Simulation summary

Formula & Space group & Case & Method & Result \\
\hline
sinoite (disilicon dinitride oxide) & - & S-for-O substitution (S_O) & r2SCAN with HSE06 band edges & ZPL energy for hole capture by the -2 charge state 5.49 eV; dFC (hole capture, initial charge state -2) 1.66 eV; average phonon energy ⟨ħω⟩ for hole trapping at a defect of charge -2 55 meV; crossing-point barrier for nonradiative multiphonon hole capture by the center in charge state -2 2.22 eV; emission maximum assuming radiative hole capture by a center of charge -2 3.83 eV; luminescence band width at room temperature for capture of a hole by the defect with charge -2 0.80 eV \\
AgGaSeS & I212121 & S vacancy, in the growth that favours it most & r2SCAN with HSE06 band edges & formation energy at the VBM for charge state +2 0.29 eV; formation energy at the VBM for charge state +1 1.79 eV; formation energy at the VBM for charge state 0 1.63 eV; formation energy at the VBM for charge state -1 3.10 eV; formation energy at the VBM for charge state -2 4.98 eV \\
HgCdTe2 & P-4m2 & (100) surface, ending in CdTe over HgTe, from the bulk band edges & hybrid DFT (HSE06) & CBM depth below vacuum 4.7 eV \\
β-NaFeO2-type lithium selenoindate & - & N-for-Se substitution (N_Se), 4a site (0.08, 0.63, 0.38), most favorable growth conditions for the defect & r2SCAN+rVV10 with HSE06 band edges & midgap formation energy 2.53 eV \\